ordered AlAs₀.₅Sb₀.₅ (#156) (under biaxial strain of -3% in the (0001) plane) was studied in PET-OMat-S (machine-learned potential), where its total energy per atom referenced to zero strain equals 19.97 meV per atom and its average in-plane stress (tensile positive) equals -4.131 GPa. Within PBE+D3(BJ), ordered TiW₀.₅Mo₀.₅S₄ (#156) is found to have a density ρ of 4.922 g cm⁻³, an average nearest-neighbor distance of 2.411 angstrom, a lattice parameter a of 3.218 angstrom and an avg. NN distance at the Ti site (6 neighbors) of 2.405 angstrom. In2Ga2SeTe3 (Fmm2) (-1.5% biaxial strain in the (100) plane) was studied in GGA-PBE, where its total energy per atom referenced to zero strain equals 1.971 meV per atom and its average in-plane stress (tensile positive) equals -0.683 GPa. Within GGA-PBE, ZnSiO₃ (zinc metasilicate) (#44) is found to have a harmonic average of the effective mass of holes over crystal directions of 0.975 m₀.